crystal  space group  system  theory  remark  substitution energy E_sub [eV]
triclinic Zr7P4  P-1  substitutional S impurity at the P site (site 4 of 4), 1 in 16  r2SCAN+D3(BJ)  -  -0.2
rhombohedral LaYSbBi  R3m  substitutional As impurity at the Sb site, 1 in 7  N12  doubtful: it includes the strain energy of another functional's geometry  -0.5
monoclinic Y4C2Te  P2_1/m  substitutional Se impurity at the Te site, 1 in 4  r2SCAN+SOC  doubtful: it includes the strain energy of another functional's geometry  -0.8
triclinic BiN9  P-1  substitutional C impurity at the N site (site 1 of 9), 1 in 36  HSE06+D3(BJ)  -  2.3
β-InSe  P63/mmc  Ir substituting for In, 1 in 16  rVV10  doubtful  2.4
monoclinic MgCd2Hg4Te7  Cm  substitutional Sb impurity at the Te site (next to 3 Cd and 1 Hg), 1 in 21  HSE  doubtful: it includes the strain energy of another functional's geometry  1.8
cubic aluminium antimonide  F-43m  substitutional Nb impurity at the Al site, 1 in 16  GGA-PBEsol  -  2.6
tetragonal LaMn2BSi2  P4/mmm  substitutional C impurity at the B site, 1 in 4  r²SCAN  doubtful: the cells may be in different spin or electronic states, so their differences needn't come from the stated change  0.5